We ran rev-vdW-DF2 on the reaction Ru(PhEt)(chd)* → Ru(PhEt)* + chd* on Ru(10-15) (PhEt: ethylbenzene, chd: 1,3-cyclohexadiene) and found that its d(Ru–C) at the transition state for the bond being cleaved is 3.13 Å, its imaginary frequency of the transition state (magnitude, rigid slab) is 67 cm^-1, its net Bader charge of the adsorbate at the transition state is -0.65 e and its ΔE_ZPE‡ for the forward reaction is -0.03 eV.